Simulation summary

We ran r²SCAN on r²SCAN+rVV10 geometries on an O atom (bonded to C, and to Al of the surface) of intact adsorbed HCOOH on a-Al2O3 with F coverage of 7.2 nm⁻² (surface coverage 0.90 nm⁻²) (remark: one small patch, and a learned potential made the glass; the surface is metastable, as it has a lower form) and found that its ground-state Bader charge of O is -1.30 e, its Q_Bader of O (final state, incl. core-hole charge) is -0.73 e and its change in adsorbate Bader electron population from the ground state to the core-hole state (overestimates electron transfer) is 0.10.
We ran HSE on the (021) twin grain boundary in monoclinic HfO2 (remark: from thin grains and few k-points, so it can be tenths of an eV off) and found that its computed band-gap energy is 5.76 eV, its position of the highest occupied level relative to the bulk valence band edge is -0.12 eV and its lowest unoccupied state energy referenced to the bulk conduction-band minimum is -0.06 eV.
When B on Zn's site in zinc-blende ZnSe (space group F-43m) is calculated with DD-RSH-CAM, the dNN(B–Se) at q = +1 is 2.12 angstrom, the B displacement from the ideal lattice site, charge state +1 is 0.02 angstrom, the dNN(B–Se) at q = -1 is 2.03 angstrom and the B displacement from the ideal lattice site, charge state -1 is 1.23 angstrom.
We ran r²SCAN on an O atom (bonded to 2 In and 1 Zn; 2.91 Å from the defect) at an O vacancy holding two H (charge +2; as one H on metal and a hydroxyl; the missing O was bonded to 3 In and 1 Zn; nearest metals In at 2.0 Å, In at 2.3 Å, In at 2.4 Å, Zn at 2.4 Å and Zn at 3.0 Å) in InGaZnO4 (amorphous) (remark: such values missed their lab check; a learned potential made the glass) and found that its nuclear quadrupole coupling constant C_Q of ¹⁷O is 5.11 MHz and its asymmetry ηQ of the quadrupole coupling tensor is 0.55.
We ran optB88-vdW//rev-vdW-DF2 on SiHF(a) → SiH(a) + F(a) on the Ru(0001) facet (remark: not checked against measurements; a bond is so stretched that an adsorbate may be little more than its pieces) and found that its ΔE_rxn (species adsorbed separately) is 1.09 eV.
When the reaction BCl2* → BCl* + Cl* on Rh(111) is calculated with harmonic transition-state theory on RPBE//rev-vdW-DF2, the log10 of the forward rate coefficient in s⁻¹ at 200 °C is 11.8, the log10 of the forward rate coefficient in s⁻¹ at 300 °C is 12.0, the log10 of the forward rate coefficient in s⁻¹ at 400 °C is 12.2 and the log10 of the reverse rate coefficient in s⁻¹ per surface site at 300 °C, for unit coverages of the reacting species is 4.2.
When the gas-phase reaction GeI4 + H2S → GeI3(SH) + HI is calculated with CCSD(T)//PBE0-D3(BJ) (remark: not checked against measurements; the barrier from the reactants' complex may be much higher), the enthalpy of activation, ΔH‡, at T = 298 K for a single step, with separated reactants as the zero of enthalpy is 137.6 kJ mol⁻¹.
When an unsupported 8-cation-layer (101) slab cleaved from ferroelectric o-ZrO2 (Pca21) (polar axis ∥ c, biaxial strain ε = +3%, uncapped) is calculated with HSE06 on r²SCAN+rVV10 geometries (remark: not checked against measurements; it may have no barrier to the lower form; only metastable; the k-mesh can miss a band edge), the ionization energy (IE) of the surface toward which the polarization points is 6.04 eV, the E_vac − E_VBM at the negative polar surface is 7.01 eV, the E_vac − E_CBM at the positive polar face is 1.51 eV, the electron affinity of the negative polar surface is 2.49 eV and the computed bandgap (counting any surface states) is 4.5 eV.
We ran scalar-relativistic MP2 on a neutral Be atom interacting with a neutral Tc atom in vacuum (lowest-lying state found, central collision (b = 0), energy in the centre-of-mass frame) (remark: not checked against measurements) and found that its minimum internuclear distance at a collision energy of 1000 eV is 0.3539 angstrom and its minimum internuclear distance at a collision energy of 3000 eV is 0.2133 angstrom.
We ran r²SCAN+rVV10 on B4 Al0.75Sc0.25N with 2.08% As occupancy of the anion site (fully relaxed Al36Sc12N47As supercell, one special quasi-random structure) and found that its mean Born effective charge of aluminum at right angles to the c axis is 2.62 e, its mean BEC of Al along c is 2.71 e, its mean Born effective charge of scandium at right angles to the c axis is 2.98 e, its mean BEC of Sc along c is 3.39 e, its mean Born effective charge of nitrogen at right angles to the c axis is -2.74 e and its mean BEC of N along c is -2.88 e.
When gaseous ReI4 (name: rhenium tetraiodide) is calculated with r²SCAN-D4//ωB97X-D3(BJ) (remark: not checked against measurements), the vertical ionization potential is 7.29 eV, the adiabatic ionisation potential (AIP) is 7.11 eV and the adiabatic EA is 3.13 eV.
We ran HSE on Li on Mg's site next to a vacancy of O in MgO (space group Fm-3m) (in its lowest form at each charge) (remark: the supercell may bias an open shell's anisotropy; not checked against measurements) and found that its ε(0/-1) − E_VBM at ΔV/V = -1.5% (hydrostatic) is 4.471 eV, its ε(0/-1) − E_VBM at ΔV/V = +1.5% (hydrostatic) is 4.423 eV, its defect level (0/-1) above Ev with -2% biaxial strain in the (001) plane, in the energetically preferred orientation is 4.441 eV, its defect level (0/-1) above Ev with +2% biaxial strain in the (001) plane, in the energetically preferred orientation is 4.386 eV, its (0/-1) charge transition level above the VBM at -1% strain under uniaxial stress along [110], most favorable defect orientation is 4.427 eV and its (0/-1) charge transition level above the VBM at +1% strain under uniaxial stress along [110], most favorable defect orientation is 4.396 eV.